Calculated properties

With PBEsol on rescaled r2SCAN geometries, we obtain for interstitial Br (Br_i) in Pd in Fm-3m, #225 (in equilibrium with Br2 at 1 bar, compound phases excluded) (remark: not checked against measurements; run without spin, though r2SCAN would give the crystal moments; the small cell strains the interstitial, raising its energy) a log10 of the bromine solubility (atoms per host atom) at 100 °C of -62.2, a log10 of the bromine solubility (atoms per host atom) at 400 °C of -36.7 and a log10 of the bromine solubility (atoms per host atom) at 800 °C of -24.9.
Calculations on migration of the Cd interstitial in Ti2N in P42/mnm, #136 with r²SCAN (remark: not checked against measurements) yield a migration energy along [001] of 0.32 eV, an activation energy for migration in three dimensions of 2.31 eV and a transition-state solution energy of Cd, highest saddle, vs. elemental bulk Cd of 6.73 eV.